- hydroxylated monoclinic HfO<sub>2</sub>(-111) with 2.3 terminal and 2.3 bridging OH/nm², reaction O-H* + O-Hf(NEtMe)3* → (O)2Hf(NEtMe)2* + HNEtMe (later ligand exchange; following O-H* + Hf(NEtMe)4 → O-Hf(NEtMe)3* + HNEtMe; the grafted Hf is bonded to two O of the surface), 1.31 nm² cell: transition-state theory on ωB97M-V//r2SCAN+rVV10 (remark: r2SCAN+rVV10 missed its lab check on barriers; a higher saddle may lie on the way; the products lie above the transition state) base-10 logarithm of the barrier-crossing rate constant in s⁻¹ at 100 °C -2.4, base-10 logarithm of the barrier-crossing rate constant in s⁻¹ at 200 °C 1.0, base-10 logarithm of the barrier-crossing rate constant in s⁻¹ at 300 °C 3.2, base-10 logarithm of the barrier-crossing rate constant in s⁻¹ at 400 °C 4.7
- Si(001)-(2×1):H, reaction H* + H* → H2(g) (recombinative desorption) at neighbouring atoms of two dimers in one row (Si-H and Sn-H), 2.36 nm² cell: transition-state theory on rev-vdW-DF2//r2SCAN+rVV10 (remark: r2SCAN+rVV10 missed its lab check on barriers) base-10 logarithm of the barrier-crossing rate constant in s⁻¹ at 400 °C 3.6, base-10 logarithm of the barrier-crossing rate constant in s⁻¹ at 600 °C 5.9, base-10 logarithm of the barrier-crossing rate constant in s⁻¹ at 800 °C 7.4, base-10 logarithm of the barrier-crossing rate constant in s⁻¹ at 1000 °C 8.4
- H-passivated Si(001)-(2×1) with rebonded SB step edges, reaction H* + H* → H2(g) (recombinative desorption) at the two atoms of the upper terrace's last dimer (Ge-H and Ge-H), 4.73 nm² cell: transition-state theory on rev-vdW-DF2//r2SCAN+rVV10 (remark: r2SCAN+rVV10 missed its lab check on barriers) base-10 logarithm of the barrier-crossing rate constant in s⁻¹ at 400 °C 1.0, base-10 logarithm of the barrier-crossing rate constant in s⁻¹ at 600 °C 3.9, base-10 logarithm of the barrier-crossing rate constant in s⁻¹ at 800 °C 5.8, base-10 logarithm of the barrier-crossing rate constant in s⁻¹ at 1000 °C 7.1
- hydroxylated rutile SnO<sub>2</sub> (110) surface with terminal and bridging OH densities of 4.7 and 4.7 nm⁻² respectively, reaction O-H* + MoO2Cl2 → O-MoO2Cl* + HCl (first ligand exchange), 1.29 nm² cell: transition-state theory on r2SCAN+rVV10 (remark: this method missed its lab check on barriers; sensitive to the slab's thickness) lg(k/s⁻¹), adsorbed state → TS, at 400 °C 8.8
- clean (111) surface of Ir, reaction Me* → CH2* + H* (ligand's decomposition on a metal; following CH4 → Me* + H), 1.02 nm² cell: transition-state theory on r2SCAN+rVV10 base-10 logarithm of the barrier-crossing rate constant in s⁻¹ at 100 °C 9.4, base-10 logarithm of the barrier-crossing rate constant in s⁻¹ at 200 °C 9.9, base-10 logarithm of the barrier-crossing rate constant in s⁻¹ at 300 °C 10.3, base-10 logarithm of the barrier-crossing rate constant in s⁻¹ at 400 °C 10.5
- α-cristobalite SiO<sub>2</sub>(101) with single silanols (one OH per surface Si) at 4.9 per nm², reaction O-Sn(NMe2)3* → O-Sn(NMe2)(NMeCH2)* + HNMe2 (hydrogen transfer between ligands; following O-H* + Sn(NMe2)4 → O-Sn(NMe2)3* + HNMe2; the grafted Sn is bonded to one O of the surface), 1.63 nm² cell: transition-state theory on ωB97M-V//r2SCAN+rVV10 (remark: not checked against measurements; a lower path may exist) base-10 logarithm of the barrier-crossing rate constant in s⁻¹ at 100 °C -14.9, base-10 logarithm of the barrier-crossing rate constant in s⁻¹ at 200 °C -9.1, base-10 logarithm of the barrier-crossing rate constant in s⁻¹ at 300 °C -5.4, base-10 logarithm of the barrier-crossing rate constant in s⁻¹ at 400 °C -2.7
- hydroxylated hexagonal La2O3(0001), with 10.0 OH per nm², reaction O-H* + Ta(NtBu)(NEt2)3 → O-Ta(NtBu)(NEt2)2* + HNEt2 (first ligand exchange), 1.20 nm² cell: transition-state theory on rev-vdW-DF2//r2SCAN+rVV10 (remark: r2SCAN+rVV10 missed its lab check on barriers; crowded by its periodic images) lg(k/s⁻¹), adsorbed state → TS, at 100 °C 10.3, lg(k/s⁻¹), adsorbed state → TS, at 200 °C 10.8, lg(k/s⁻¹), adsorbed state → TS, at 300 °C 11.1, lg(k/s⁻¹), adsorbed state → TS, at 400 °C 11.4
- clean Si(001)-2×1, calculated in a cell of four dimers, reaction SiH4(g) → SiH3* + H* (dissociative adsorption) at the two atoms of one dimer (bare Si and bare Si), 1.18 nm² cell: transition-state theory on rev-vdW-DF2//r2SCAN+rVV10 (remark: r2SCAN+rVV10 missed its lab check on barriers) lg(k/s⁻¹), adsorbed state → TS, at 800 °C 10.6
- W(110) with a terrace Cl density of 3.5 per nm², etch step *WO + *Cl → WOCl(g) (the W is an adatom, and takes Cl from the terrace), 1.13 nm² cell: transition-state theory on rev-vdW-DF2//r2SCAN+rVV10 (remark: not checked against measurements; the products lie above the transition state) log10 of the first-order rate constant k (s⁻¹) for crossing the barrier at 25 °C 4.4, log10 of the first-order rate constant k (s⁻¹) for crossing the barrier at 250 °C 8.0, log10 of the first-order rate constant k (s⁻¹) for crossing the barrier at 600 °C 10.0
- β-Si<sub>3</sub>N<sub>4</sub>(0001) surface with 6.0 NH<sub>2</sub>/nm² and 6.0 NH/nm², reaction N-H* + N-Hf(NMe2)3* → (N)2Hf(NMe2)2* + HNMe2 (later ligand exchange; following N-H* + Hf(NMe2)4 → N-Hf(NMe2)3* + HNMe2; the grafted Hf is bonded to one NH and one NH2 of the surface), 1.50 nm² cell: transition-state theory on r2SCAN+rVV10 (remark: this method missed its lab check on barriers; the products lie above the transition state) base-10 logarithm of the barrier-crossing rate constant in s⁻¹ at 100 °C 5.4, base-10 logarithm of the barrier-crossing rate constant in s⁻¹ at 200 °C 6.9, base-10 logarithm of the barrier-crossing rate constant in s⁻¹ at 300 °C 7.9, base-10 logarithm of the barrier-crossing rate constant in s⁻¹ at 400 °C 8.6
- step-and-terrace 4H-SiC(000-1) surface, H-covered, with a step height of one bilayer, reaction H* + H* → H2(g) (recombinative desorption) at an atom of a step's edge and a top atom bonded to it (Si-H and C-H), 2.62 nm² cell: transition-state theory on ωB97M-V//r2SCAN+rVV10 (remark: r2SCAN+rVV10 missed its lab check on barriers) base-10 logarithm of the barrier-crossing rate constant in s⁻¹ at 1100 °C 0.6, base-10 logarithm of the barrier-crossing rate constant in s⁻¹ at 1350 °C 2.7, base-10 logarithm of the barrier-crossing rate constant in s⁻¹ at 1600 °C 4.1
- hydroxylated bixbyite In<sub>2</sub>O<sub>3</sub>(111) with 3.4 bridging OH/nm², reaction O-H* + O-GaMe2* → (O)2GaMe* + CH4 (later ligand exchange; following O-H* + GaMe3 → O-GaMe2* + CH4; the grafted Ga is bonded to one O and one OH of the surface), 1.78 nm² cell: transition-state theory on HSE06-D3(BJ)//r2SCAN+rVV10 (remark: r2SCAN+rVV10 missed its lab check on barriers; a lower path may exist; may be largely strain) base-10 logarithm of the barrier-crossing rate constant in s⁻¹ at 100 °C -7.6, base-10 logarithm of the barrier-crossing rate constant in s⁻¹ at 200 °C -3.3, base-10 logarithm of the barrier-crossing rate constant in s⁻¹ at 300 °C -0.5, base-10 logarithm of the barrier-crossing rate constant in s⁻¹ at 400 °C 1.5
- hydroxylated anatase TiO2(001), with 4.7 terminal OH per nm², reaction O-H* + MoO2Cl2 → O-MoO2Cl* + HCl (first ligand exchange), 1.28 nm² cell: transition-state theory on rev-vdW-DF2//r2SCAN+rVV10 (remark: r2SCAN+rVV10 missed its lab check on barriers; a more strongly bound state lies off this path; the products lie above the transition state) lg(k/s⁻¹), adsorbed state → TS, at 100 °C 5.3, lg(k/s⁻¹), adsorbed state → TS, at 200 °C 6.8, lg(k/s⁻¹), adsorbed state → TS, at 300 °C 7.7, lg(k/s⁻¹), adsorbed state → TS, at 400 °C 8.4
- Cu(100) with a terrace F density of 3.9 per nm², etch step *CuF + *F → CuF2(g) (the Cu is an adatom, and takes F from the terrace), 1.01 nm² cell: transition-state theory on r2SCAN+rVV10 (remark: not checked against measurements; a higher saddle may lie on the way; the products lie above the transition state) log10 of the first-order rate constant k (s⁻¹) for crossing the barrier at 25 °C 9.2, log10 of the first-order rate constant k (s⁻¹) for crossing the barrier at 250 °C 10.8, log10 of the first-order rate constant k (s⁻¹) for crossing the barrier at 600 °C 11.6
- H-precovered Si<sub>0.75</sub>Ge<sub>0.25</sub>(001)-(2×1), reaction site excepted, under −1.0% epitaxial strain to match Si, reaction SiHCl3(g) → SiHCl2* + Cl* (dissociative adsorption) at the two atoms of one dimer (bare Ge and bare Ge), 2.36 nm² cell: transition-state theory on HSE06-D3(BJ)//r2SCAN+rVV10 (remark: r2SCAN+rVV10 missed its lab check on barriers; one random arrangement of the alloy) lg(k/s⁻¹), adsorbed state → TS, at 800 °C 9.9, lg(k/s⁻¹), adsorbed state → TS, at 1000 °C 10.2
- clean Si(001)-2×1, strained by −3.0% in its plane, reaction Al (second layer) + Si (top layer) → Al (top layer) + Si (second layer) (direct exchange between the top two layers; the two bonded atoms swap places directly, with no adatom or vacancy to help), 2.22 nm² cell: transition-state theory on RPBE//r2SCAN+rVV10 (remark: not checked against measurements; its electronic state is in doubt; the reference surface relaxed to a lower form) base-10 logarithm of the barrier-crossing rate constant in s⁻¹ at 400 °C 7.2, base-10 logarithm of the barrier-crossing rate constant in s⁻¹ at 600 °C 8.7, base-10 logarithm of the barrier-crossing rate constant in s⁻¹ at 800 °C 9.6, base-10 logarithm of the barrier-crossing rate constant in s⁻¹ at 1000 °C 10.2